Computed values

* Pb4HgSSe4 in I4/m, #87: r2SCAN meta-GGA formation energy per atom -0.55 eV per atom
* IrKSe2 in P-3m1, #164: r2SCAN meta-GGA electron band mass 0.38 m₀
* TaHfSi3C5 in Cm, #8, at the lattice parameters of TaTiSi3C5: EV93 calculated E_g 0.00 eV
* Ga2Si2O7 in C2/m, -3.6% uniaxial strain along [001], other dimensions held: TASK electron band mass 0.46 m₀
* MgO4 in P2/m, #10: r2SCAN meta-GGA (remark: doubtful: a missing or small moment may come from starting with too little spin, or none) calculated E_g 0.00 eV
* Sc2Ni2Zn in Immm, -2.25% biaxial strain in the (010) plane: PET-OMAD-S (machine-learned potential) strain energy 8.359 meV atom⁻¹, average in-plane normal stress (+ tensile, − compressive) -3.891 GPa
* sulfur (S) in P42/mnm, #136, pressure: 4 GPa: HSE06+D3(BJ) (remark: doubtful) near-Fermi-level density of states (DOS, window half-width ≈ 0.2 eV) 0.324 states/eV per atom, Fermi-surface average of v_F 9.333 10⁵ m/s
* ZnCdCs4Si2 in C2/m, #12: r2SCAN meta-GGA V/N 39.7 Å^3/atom